{"formula": "ScFeSi", "sg": "Pnma", "xc": "r2SCAN", "electric field gradient (EFG) V_zz at scandium nuclei [×10²¹ V/m²]": -0.74, "Sc-site field-gradient asymmetry parameter": 0.68, "absolute value of eQV_zz/h at the scandium nucleus [MHz]": 3.94, "frequency of the uppermost Sc NQR line [MHz]": 0.803, "electric field gradient (EFG) V_zz at iron nuclei [×10²¹ V/m²]": 2.58, "Fe-site field-gradient asymmetry parameter": 0.53}
{"formula": "NaAgZnCl4", "sg": "Imma", "xc": "r2SCAN", "nearest-neighbour bond length d(Zn–Cl) [Å]": 2.29, "nearest-neighbour bond length d(Ag–Cl) [Å]": 2.73, "nearest-neighbour bond length d(Na–Cl) [Å]": 2.76}
{"formula": "CrNb2S6", "sg": "C2/m", "xc": "r2SCAN+rVV10", "average net Bader charge per Cr atom [e]": 1.35, "average net Bader charge per Nb atom [e]": 1.95, "average net Bader charge per S atom [e]": -0.87}
{"formula": "Y14ScMg", "sg": "Amm2", "xc": "r2SCAN", "E_form [eV atom⁻¹]": 0.05}